r2SCAN+rVV10 predicts that the band of the rock of AsH2 bonded to Ge (mixed with the wag of AsH2 bonded to Ge; one mode per cell) at the reacting site after the step AsH3(g) → AsH2* + H* (at two bonded surface atoms (bare Ge and bare Ge)) on Si(110) slab with H atoms on the remaining surface sites (cell covering 1.3 square nanometres) (remark: the product may have lower forms) has a harmonic wavenumber of 621 cm-1 and a harmonic wavenumber with D in place of H of 444 cm-1.
PBEsol ΔSCF on r2SCAN+rVV10 geometries gives a surface Ti atom (bonded to 5 N, and to O of the adsorbate; 0.2 Å above the adsorbate-free surface's top heavy atom) beside intact adsorbed HCHO on TiN(100) (clean surface) (adsorbate coverage of 0.86 per nm²) (remark: its lab check passed, but had no case like this; its calibration, in a metal, may not carry over) a core-level Ti 2p3/2 binding energy (from the Fermi level, calibrated to one measured line) of 455.37 eV.
HSE06 gives a defect pair of Zr-site Ge and Zr-site Hf (Ge_Zr–Hf_Zr) in monoclinic zirconia (P2_1/c) (q = -1, S = 1/2, approximately C1 symmetry) (remark: this charge is never the stable one) a net spin on all the Ge atoms of 0.49 electrons, a net spin on all the Hf atoms of 0.00 electrons, a net spin on all the O atoms of 0.46 electrons and a net spin on all the Zr atoms of 0.05 electrons.
ωB97M-V/SMD//B3LYP-D4 predicts that Si–Ge bond oxidation by peracetic acid in water (SiF3–Ge(SiH3)3 cluster model of SiGe) (extra explicit H2O: 3, etchant: 1 mol/L, reaction type: multistep oxidation) (remark: this method missed its lab check; ωB97M-V's barriers for Ge and SiGe are far above those from measured etch rates) has a Gibbs energy barrier at 25 °C (largest rise from the reactants or any minimum reached first) of 40.7 kJ/mol, a log10 of the Eyring rate per bond in s⁻¹ (25 °C, 1 mol/L of etchant) of 5.7 and a log10 of the second-order Eyring rate constant per bond in L mol⁻¹ s⁻¹ (25 °C, dilute limit) of 5.7.
HSE06 predicts that a defect pair of Hf-site Nb and Hf-site Sn (Nb_Hf–Sn_Hf) in monoclinic hafnium oxide (ground-state structure at each charge state q) (remark: the supercell may bias an open shell's anisotropy; not checked against measurements) has a slope of the formation energy with tensile biaxial strain in the (001) plane (charge -2, Fermi level at the valence band top) of -273 meV/% and a slope of the formation energy with tensile strain under uniaxial stress along [100] (charge -2, Fermi level at the valence band top) of -163 meV/%.
r2SCAN-D4/SMD//B3LYP-D4 gives the aqueous cleavage of the Si-Si bond of SiF3-SiF3 (a cluster model of silicon) by HF (3 further explicit waters, etchant at 1 mol/L, associative path) (remark: this method missed its lab check; no saddle was found, so a constrained structure stands in for it) a Gibbs energy of the second transition state relative to the separated reactants (Si-Si breaks, 25 °C) of 42.7 kJ/mol.
RPBE predicts that Cl at a vacancy of Nb near Nb on Al's site in triniobium aluminide (Pm-3n) (remark: not checked against measurements; the lattice has imaginary phonons in one or more functionals; may not be converged with the cell's size; may depend on the cell's size) has a formation energy relative to that of Cl on Al's site of -0.73 eV.
ωB97M-V/SMD//B3LYP-D4 with 12 explicit outer waters predicts that the aqueous half-reaction [VOF(OH)(H2O)3]⁺ + e⁻ ⇌ [VOF(OH)(H2O)3] (remark: the method's mean absolute error on like measurements is 0.19 V; a structure keeps a stray imaginary mode) has a standard reduction potential vs SHE of 1.15 V.
ωB97M-V//r2SCAN+rVV10 gives the etch step *OH + *OH → *O + H2O(g) (H2O forming from OH and a neighbouring OH; once the site has reacted with 2 HF) on bare monoclinic WO3(001) (1.08 nm² cell) (remark: not checked against measurements; a better way to the gas may need less) a desorption energy of the gaseous product of 2.25 eV.
G0W0@ωB97X-D3(BJ)//ωB97X-D3(BJ) predicts that gaseous In(SiMe3)Cl2 (name: dichloro(trimethylsilyl)indium) (remark: not checked against measurements) has a binding energy of occupied level 8 (counted from the highest, with levels of like energy grouped) of 14.5 eV, a binding energy of occupied level 9 (counted from the highest, with levels of like energy grouped) of 15.0 eV, a binding energy of occupied level 10 (counted from the highest, with levels of like energy grouped) of 15.3 eV, a binding energy of occupied level 11 (counted from the highest, with levels of like energy grouped) of 16.5 eV, a binding energy of occupied level 12 (counted from the highest, with levels of like energy grouped) of 22.7 eV and a binding energy of occupied level 13 (counted from the highest, with levels of like energy grouped) of 23.2 eV.
PBEsol + Boltzmann transport gives Ni2AuSn4 (R-3m) (remark: the same calculation in r2SCAN missed its lab check) a phonon-limited resistivity at 373 K (along a) of 10.8 μΩ cm, a phonon-limited resistivity at 373 K (along c) of 24.0 μΩ cm and a phonon-limited resistivity at 373 K (averaged over directions) of 13.2 μΩ cm.
r2SCAN+rVV10 gives HfO2 (polar orthorhombic Pca2₁) doped with Ba on 6.25% of the cation sublattice and charge-balanced by vacancies on 3.12% of O sites ((111) growth plane, +2% biaxial strain, disorder represented by a single quasi-random Hf30Ba2O62 supercell) a volume per cation site of 34.30 Å³, a mean polar displacement of the anions from their fluorite sites of 0.216 Å and a mean in-plane stress (positive if tensile) of 3.1 GPa.
HSE06-D3(BJ)//r2SCAN+rVV10 predicts that the reaction O-H* + O-In(NMe2)2* → (O)2In(NMe2)* + HNMe2 (later ligand exchange; following O-H* + In(NMe2)3 → O-In(NMe2)2* + HNMe2; the grafted In is bonded to two O of the surface) on hydroxylated (111) surface of bixbyite-type In2O3, bearing 3.4 bridging OH groups per square nanometre (cell cross-section 1.78 nm² parallel to the surface) (remark: not checked against measurements; other bonds change too) has a reaction energy (to the separated products) of 2.30 eV and a desorption energy of the gaseous product of 2.24 eV.
r²SCAN gives F on O's site next to a vacancy of O in α-Al2O3 (R-3c) (net spin 1 μB at charge 0 and 0 μB at charge -1) (remark: such barriers missed their lab check, and real ones can be far lower) a classical capture barrier from the configuration-coordinate curves (electron capture at charge 0) of 0.06 eV and a Marcus capture barrier (electron capture at charge 0) of 0.06 eV.
r2SCAN+rVV10 gives (1,3-cyclohexadiene)(methylcyclopentadienyl)iridium adsorbed on Ir(111), with a quarter layer of O in fcc hollows (2×2) (coverage 0.98 per nm², intact) (remark: partly dissociated, with a bond stretched by over 18%; a bond of the surface opens) a net Bader charge on the adsorbate of 1.06 e and a work function change on adsorption of -1.80 eV.
RPBE//rev-vdW-DF2 gives H* on Mo(321) with 3.0 pre-adsorbed (CH3)3CN* per nm² (1.67 nm² of surface per periodic cell) (remark: the same calculation in rev-vdW-DF2 missed its lab check on clean surfaces; the layer has a lower arrangement that the search missed; the search may have missed a lower arrangement of the layer) a formation energy (against H2(g)) of -0.72 eV.
HSE06 predicts that a defect pair of Hf-site Mg and Hf-site Ti (Mg_Hf–Ti_Hf) in HZO (Pc) (polar orthorhombic phase, Hf and Zr in alternate (001) planes, charge -1, spin 1/2, about C1 symmetry, nucleus: O with 2 Hf at 2.02 to 2.21 Å and 1 Zr at 2.16 Å, 2.64 Å from the atom with the most spin) (remark: this charge is never the stable one) has a net p spin on the atom (in its PAW sphere) of 0.052 electrons.
r2SCAN on r2SCAN+rVV10 geometries gives a surface Ni atom (bonded to 4 Si, and to Cl and W of the adsorbate; 0.3 Å above the adsorbate-free surface's top heavy atom) beside reacted WCl5 (split into Cl4W (on Ni and Si) and Cl (on Si)) on bare, unpassivated NiSi(010) (space group No. 62, Pnma setting, b shortest) (adsorbate coverage of 0.89 per nm²) (remark: the thin slab distorts; the surface is metastable, as it has a lower form; other products may be lower) a Bader charge of Ni (ground state) of -0.37 e and a Bader charge of Ni (with the core hole, counting its charge) of 0.00 e.
r²SCAN predicts that oxygen-vacancy–hydrogen complex near the interface of an amorphous ZrO2 film on amorphous Al2O3 (in the amorphous ZrO2, 5.4 Å away from interface 1) (remark: one site in one model; a lower structure may be missing; the passivant doesn't stay bonded at the defect; includes a wider rearrangement of the stack; not checked against measurements) has a binding energy (positive if bound) relative to a free H atom (Fermi level at the VBM of amorphous ZrO2) of 4.65 eV and a binding energy (positive if bound) relative to a free H atom (Fermi level at mid-gap of amorphous ZrO2) of 2.65 eV.
HSE06 ΔSCF on r2SCAN+rVV10 geometries predicts that an F atom (bonded to Ga of the surface) of reacted SF6 (split into F3S (with no bond to the surface), F (on In), F (on As) and F (on Ga)) on In0.5Ga0.5As(110) (clean surface) (adsorbate coverage of 0.69 per nm²) (remark: its lab check passed, but had no case like this; the alloy is an ordered stand-in; other products may be lower) has a core-level F 1s binding energy (from the vacuum level of the adsorbate-free surface, calibrated to one measured line) of 688.88 eV.
HSE06 + one-dimensional multiphonon theory gives Ga-site Ni (Ni_Ga) in zinc-blende gallium phosphide (total magnetic moment 3 μB for q = 0 and 2 μB for q = -1) (remark: from an extrapolated curve; such values missed their lab check badly, and real capture can be far faster) a direct multiphonon capture cross-section at 300 K (hole capture at charge -1) of 2.1e-14 cm², a direct multiphonon capture cross-section at 150 K (hole capture at charge -1) of 2e-14 cm², a direct multiphonon capture cross-section at 450 K (hole capture at charge -1) of 1.9e-14 cm², a direct multiphonon capture coefficient at 300 K (hole capture at charge -1) of 3e-07 cm³/s and an activation energy of the capture cross-section near 300 K (hole capture at charge -1) of 0.00 eV.
r2SCAN-D4/SMD//B3LYP-D4 gives hydrolysis of the silicon-oxygen (Si-O) bond of the SiO2 model cluster SiF3-OSiH3 in water, promoted by ethanoic acid (extra explicit waters: 3, etchant: 1 M, mechanism: associative) (remark: this method missed its lab check; the change with temperature is unreliable) a log10 of the Eyring rate per bond in s⁻¹ (80 °C, 1 mol/L of etchant) of 7.5.
GGA-PBEsol predicts that polar Pca2₁ ZrO2 with cation-site fractions of 3.12% Sr and 3.12% Mo (zero stress, single Zr30SrMoO64 SQS, homogeneous polarization switching via the tetragonal phase) (remark: the same calculation in r2SCAN+rVV10 missed its lab check; real films switch at far lower fields) has an intrinsic coercive field from the path's steepest slope (forward) of 7.6 MV/cm and an intrinsic coercive field from the path's steepest slope (backward) of 7.2 MV/cm.
transition-state theory on rev-vdW-DF2 with r2SCAN+rVV10's prefactor predicts that a single Au adatom on bare GaAs(110) (remark: the same calculation in r2SCAN+rVV10 missed its lab check on barriers) has a rate per path of hopping in the second easiest direction (25 °C) of 0.00035 s⁻¹, a rate per path of hopping in the second easiest direction (100 °C) of 0.48 s⁻¹, a rate per path of hopping in the second easiest direction (250 °C) of 1800 s⁻¹ and a rate per path of hopping in the second easiest direction (400 °C) of 170000 s⁻¹.